Computed values

A (110) slab of ZrTi$_3$Nb$_3$ in P2$_1$/m (7.7 Å thick layer) was studied in DFT (r2SCAN), where its E$_{vac}$ − E$_F$ equals 3.56 eV.
Within r²SCAN+SOC, Zr$_4$C$_2$O in P$\bar{1}$ is found to have an electronic DOS in a window of about ±0.4 eV centered on the Fermi energy of 0.321 states/eV per atom.
The (11-20) surface of PtCuAl in P-3m1 (4.2 Å film) was studied in vdW-DF2, where its E$_{vac}$ − E$_F$ equals 4.95 eV.
Within r²SCAN+D3(BJ), a nanosheet of CaCdI$_4$ in C2/m (1 ML) is found to have an electron affinity χ of 3.95 eV.
A $\mathrm{Li_{i}}^{0}$ center in In$_8$P$_5$Sb$_3$ in Cm (supercell size: 32 atoms, reference: pure elements) was studied in WC (remark: doubtful: it includes the strain energy of another functional's geometry), where its defect formation enthalpy ΔH$_f$ equals -0.33 eV.
A (100) slab of VNbO$_4$ in Cmm2 (13.1 Å thick layer) was studied in hybrid DFT (HSE06), where its net magnetization equals 0.33 μB/atom.
Within hybrid DFT (HSE06), a $\mathrm{Ge_{Si}}$ center (6-fold site) in Ti$_2$MoC$_2$Si in P3m1 (1/8 substitution) is found to have an electronic DOS in a window of about ±0.4 eV centered on the Fermi energy of 0.300 states/eV per atom.
Within HSEsol, Pt$_7$Ag$_2$ in P$\bar{3}$1m is found to have an electronic DOS in a window of about ±0.2 eV centered on the Fermi energy of 0.808 states/eV per atom.
Within HISS, a (11$\bar{2}$0) slab of SrZnOTe in P6$_3$mc (4.2 Å thick layer) is found to have an E$_{vac}$ − E$_{VBM}$ of 5.86 eV.
Within DFT (PBEsol), Sn$_4$Ge$_6$S$_2$Te$_5$Se$_3$ in Pm is found to have a R at 589 nm of 71.03 %, an index of refraction at 589 nm of 4.200, an extinction coefficient at 589 nm of 5.563, an index of refraction at 193 nm of 1.104 and an extinction coefficient at 193 nm of 2.103.
Ge substituting for In in Ti3Ir4In in P4/mmm (1 in 4) was studied in hybrid DFT (HSE06), where its substitution energy equals -0.33 eV.
Al substituting for Mg (site 2 of 3) in Mg5RhCu4 in P4/mmm (1 in 20) was studied in DFT (r2SCAN) (remark: doubtful), where its substitution energy equals -0.47 eV.
A $\mathrm{Sc_{Mg}}$ center (4-fold site) in dimagnesium silicate (Mg$_2$SiO$_4$) in Cmc2$_1$ (1/12 substitution) was studied in r²SCAN+D3(BJ), where its total magnetic moment per cell equals 0.958 μB and its maximum local spin moment equals 0.580 μB.
Within DFT (r2SCAN), V substituting for Pb in CaPbF6 in Fm-3m (1 in 4) (remark: doubtful: the run may have ended in a false, metastable or unconverged electronic or spin state) is found to have a substitution energy of -4.57 eV.
A $\mathrm{Re_{Nb}}$ center in D022 niobium trialuminide in I4/mmm (1/9 substitution) was studied in rMS-RPBEl (remark: doubtful: it includes the strain energy of another functional's geometry), where its substitution energy equals 1.49 eV.
A $\mathrm{v_{Sb}}^{0}$ center in In$_3$SbSe$_2$ in I4/mmm (30-atom supercell) was studied in hybrid DFT (HSE06), where its electronic DOS in a window of about ±0.4 eV centered on the Fermi energy equals 0.237 states/eV per atom.
A $\mathrm{Br_{B}}$ center in CuAl2-type dichromium boride (1/8 substitution) was studied in DFT (PBEsol), where its electronic DOS in a window of about ±0.4 eV centered on the Fermi energy equals 0.878 states/eV per atom.
Within MACE-MPA-0 (machine-learned potential), Zr2Nb2Ta4SiGe3 in I4mm is found to have a ΔE$_f$ of -0.50 eV per atom.
A (11$\bar{2}$0) slab of Ta$_2$WMoC$_4$ in P3m1 (7.4 Å thick layer) was studied in DFT (PBEsol), where its E$_{vac}$ − E$_F$ equals 4.30 eV.
A $\mathrm{Cu_{Te}}^{0}$ center in Cu$_2$ZnSiSe$_3$Te in Cm (supercell size: 32 atoms, reference: pure elements) was studied in DFT (PBEsol), where its defect formation enthalpy ΔH$_f$ equals 2.58 eV.
A $\mathrm{Ga_{Zr}}$ center in 1T-zirconium(IV) telluride in P$\bar{3}$m1 (doped with 25% gallium) was studied in GAM, where its electronic DOS in a window of about ±0.4 eV centered on the Fermi energy equals 0.444 states/eV per atom.
A $\mathrm{Ge_{As}}$ center in B8 aluminium arsenide (1/36 substitution) was studied in DFT (r2SCAN), where its substitution energy equals 1.34 eV.
A neutral Al interstitial in SrAl2As2 in R-3m (35-atom cell) was studied in EV93, where its computed maximum gap around the Fermi energy equals 0.335 eV and its computed gap between the highest occupied and lowest unoccupied levels equals 0.000 eV.
Within DFT (PBEsol), Ag$_5$SnSe$_6$ in C2/m is found to have a computed band gap of 0.00 eV.
Within DFT (PBEsol), a $\mathrm{Nb_{Rh}}^{0}$ center in Nb$_6$FeRh in Pm$\bar{3}$ (supercell size: 32 atoms, reference: pure elements) is found to have a defect formation enthalpy ΔH$_f$ of 1.63 eV.
A $\mathrm{Y_{Bi}}$ center in bismuth oxytelluride (Bi$_2$O$_2$Te) in I4/mmm (1/10 substitution) was studied in DFT (PBEsol), where its unit-cell edge length a equals 3.959 angstrom, its unit-cell parameter c equals 12.59 angstrom, its avg. dopant–NN distance (4 neighbors) equals 2.253 angstrom and its per-atom volume change ΔV/V$_0$ equals -0.669 %.
Within hybrid DFT (HSE06), HfTaCrN$_3$ in C2/m is found to have an electronic DOS in a window of about ±0.4 eV centered on the Fermi energy of 0.220 states/eV per atom, a spin polarization around the Fermi energy of 18.68 % and a maximum local spin moment of 3.128 μB.
Within rMS-RPBEl, Al substituting for Sn in La2SnGe2 in P4/mbm (1 in 6) is found to have an electronic DOS in a window of about ±0.4 eV centered on the Fermi energy of 0.447 states/eV per atom.
Within TM, a $\mathrm{v_{S}}^{0}$ center (site 5 of 5) in Hf$_2$Sn$_2$S$_5$Se$_3$ in P3m1 (supercell size: 48 atoms, reference: pure elements) (remark: doubtful: it includes the strain energy of another functional's geometry) is found to have a defect formation enthalpy ΔH$_f$ of 4.38 eV.
Within hybrid DFT (HSE06), Ni$_3$CuAl$_2$ in P4/mmm is found to have an electronic DOS in a window of about ±0.2 eV centered on the Fermi energy of 0.385 states/eV per atom.
A $\mathrm{Pd_{Se}}$ center (site 1 of 2) in gamma-indium(II) selenide in R3m (doped with 7.14% palladium) was studied in r²SCAN+rVV10, where its unit-cell edge length a equals 3.995 angstrom, its unit-cell parameter c equals 24.38 angstrom, its avg. dopant–NN distance (3 neighbors) equals 2.656 angstrom and its per-atom volume change ΔV/V$_0$ equals -4.628 %.
A neutral Ga vacancy (site 3 of 5) in Ca2Ga7Ge in P-4m2 (30-atom cell) was studied in HSE03, where its electronic DOS in a window of about ±0.4 eV centered on the Fermi energy equals 0.265 states/eV per atom.